TaNbPt2S6Se2 (space group Cm, monoclinic) (-1.5% biaxial strain in the (001) plane) was studied in r2SCAN+D3(BJ), where its lowest optical phonon at the zone centre (negative if imaginary) equals 54.50 cm⁻¹.
V2Ni2GeSi (space group P4mm, tetragonal) was studied in RPA@r2SCAN, where its formation energy equals -0.38 eV/atom.